Simulation summary

compound  method  remark  valence offset (film less substrate) [eV]  conduction offset (film less substrate) [eV]
cubic Ar (100)/tetragonal Ca4Sb2O (001) interface  r²SCAN+rVV10 with HSE06 band edges  -  -7.41  1.64
tetragonal MgH2 (101)/orthorhombic Ca3VN3 (001) interface  r²SCAN+rVV10 with HSE06 band edges  -  -2.39  0.587
F-43m ZnTe(110) on I-42d CdSiAs2(101)  r²SCAN+rVV10 with HSE06 band edges  -  -0.193  0.387
pyrochlore Gd2Ti2O7 (100)/spinel ZnAl2S4 (100) interface, fit 2  r²SCAN+rVV10 with HSE06 band edges  4f levels left out  -2.25  -1.17
Ruddlesden-Popper Ca3Ti2O7 (100)/cubic ZnSe (110) interface, fit 2  r²SCAN+rVV10 with HSE06 band edges  -  -2.25  -0.557
Pmc21 ScAlN2(110) [wurtzite (10-10)] on I-43m Li3NbO4(110)  r²SCAN+rVV10 with HSE06 band edges  -  2.36  1.08
α-Nd2S3 (101)/cubic Rb2Se (110) interface  r²SCAN+rVV10 with HSE06 band edges  4f levels left out  -0.326  -1.53
trigonal BaMg2Sb2 (0001)/tetragonal CuGaSe2 (110) interface  r²SCAN+rVV10 with HSE06 band edges  -  0.369  0.171